First-principles data

[rev-vdW-DF2//r2SCAN+rVV10] bare Ru(0001) surface, MoCl5 adsorbed on a full inhibitor layer of acetylacetone (enol) (bound by Hacac → C5H7O2* + ½ H2; 2.5 per nm²), less one molecule per cell,, 1.57 nm² cell (remark: not checked against measurements): adsorption energy of the intact molecule, negative when bound = -2.65 eV